Simulation summary

Fr2RbCuF6 (Fm-3m) was studied in r2SCAN shifted to the HSE06 gap, where its onset of direct absorption at 10 per μm equals 4.30 eV, its direct absorption at 589 nm equals 0.00 per μm and its efficiency of an ideal solar cell 0.5 μm thick by direct absorption equals 0.0 %. chromium(III) fluoride (Pm-3m, cubic) was studied in r2SCAN+U shifted to the HSE06 gap, where its onset of direct absorption at 10 per μm equals 6.85 eV, its direct absorption at 589 nm equals 0.00 per μm and its efficiency of an ideal solar cell 0.5 μm thick by direct absorption equals 0.0 %. Within r2SCAN shifted to the HSE06 gap, RbBaAlH<sub>6</sub> (F-43m, cubic) is found to have an onset of direct absorption at 10 per μm of 5.07 eV, a direct absorption at 589 nm of 0.00 per μm and an efficiency of an ideal solar cell 0.5 μm thick by direct absorption of 0.0 %. Within r2SCAN+U+rVV10 shifted to the HSE06 gap, K<sub>2</sub>NaVCl<sub>6</sub> (Fm-3m, cubic) is found to have an onset of direct absorption at 10 per μm of 4.33 eV, a direct absorption at 589 nm of 0.00 per μm and an efficiency of an ideal solar cell 0.5 μm thick by direct absorption of 0.9 %. Within r2SCAN shifted to the HSE06 gap, K4PaTa3O12 (Im-3m) is found to have an onset of direct absorption at 10 per μm of 4.99 eV, a direct absorption at 589 nm of 0.00 per μm and an efficiency of an ideal solar cell 0.5 μm thick by direct absorption of 0.0 %. Within r2SCAN+U shifted to the HSE06 gap, AcCrO<sub>3</sub> (Pm-3m, cubic) is found to have an onset of direct absorption at 10 per μm of 5.43 eV, a direct absorption at 589 nm of 0.00 per μm and an efficiency of an ideal solar cell 0.5 μm thick by direct absorption of 0.0 %. Within r2SCAN+rVV10 shifted to the HSE06 gap, Rb<sub>2</sub>CaMgBr<sub>6</sub> (Fm-3m, cubic) is found to have an onset of direct absorption at 10 per μm of 6.29 eV, a direct absorption at 589 nm of 0.00 per μm and an efficiency of an ideal solar cell 0.5 μm thick by direct absorption of 0.0 %. Tl<sub>2</sub>CaCoF<sub>6</sub> (R-3m, rhombohedral) was studied in r2SCAN+U shifted to the HSE06 gap, where its onset of direct absorption at 10 per μm equals 5.61 eV, its direct absorption at 589 nm equals 0.00 per μm and its efficiency of an ideal solar cell 0.5 μm thick by direct absorption equals 0.0 %.